DFT results

Q: What does mBJ give for Rb4ZnCdGeSn in Cm (fixed Rb4ZnCdPbSn cell)?
A: The harmonic mean of the directional hole effective masses is 1.397 mₑ.

Q: What does v2-sregTM give for ZrTeSe4 in C2/m?
A: The harmonic mean of the directional hole effective masses is 0.211 mₑ.

Task: estimate the DFT (r2SCAN) result for RuSbP in Pmn21 (remark: doubtful: the gap is so narrow that the bands may be inverted).
Answer: harmonic mean of the directional hole effective masses 0.795 mₑ

Q: What does DFT (r2SCAN) give for Cd2PbSeTe2 in P3m1 (at p = 1 GPa)?
A: The harmonic mean of the directional hole effective masses is 0.360 mₑ.

Task: estimate the DFT (PBEsol) result for TaCu3S3Te in R3m (uniaxial [1-100] strain of +2%).
Answer: harmonic mean of the directional hole effective masses 0.589 mₑ, energy difference ΔE with respect to the unstrained lattice 1.498 meV per atom and σ_uniaxial (tensile > 0) 1.187 GPa

Task: estimate the DFT (PBEsol) result for Sr3PbS4 (strontium lead sulfide) in P4/mmm (fixed Sr3CaS4 cell).
Answer: harmonic mean of the directional hole effective masses 0.202 mₑ, shear modulus (VRH average) 34.14 GPa, modulus of elasticity (Hill average) 86.57 GPa, elastic tensor component C11 106.6 GPa and elastic tensor component C12 57.82 GPa

Task: estimate the r²SCAN+D3(BJ) result for C3H12AlN in R3m (at 3 GPa) (remark: doubtful).
Answer: harmonic mean of the directional hole effective masses 2.252 mₑ

Q: What does BLYP give for Mg4ZnSSe4 in P1 (-3% uniaxial strain along [001], other dimensions held)?
A: The harmonic mean of the directional hole effective masses is 0.543 mₑ.

Q: What does vdW-DF-cx give for ilmenite-type LiNbO3 in R-3 (+0.75% uniaxial strain along [1-100]) (remark: doubtful)?
A: The harmonic mean of the directional hole effective masses is 1.772 mₑ.

Q: What does DFT (PBEsol) give for CdLi2SiS2Se2 in Pc?
A: The harmonic mean of the directional hole effective masses is 0.905 mₑ, the 50th-percentile optical transition energy is 5.867 eV and the energy per atom referenced to the Fmm2 atomic arrangement is -3.223 meV per atom.

Task: estimate the HSE06+D3 result for C10H10F6ClN2P in C2/m (+1.5% shear strain between [100] and [010]).
Answer: harmonic mean of the directional hole effective masses 7.354 mₑ, energy difference ΔE with respect to the unstrained lattice 0.051 meV per atom and shear stress 0.016 GPa

Q: What does BEEF-vdW give for Cs2MgClI3 in Immm (remark: doubtful)?
A: The harmonic mean of the directional hole effective masses is 4.519 mₑ.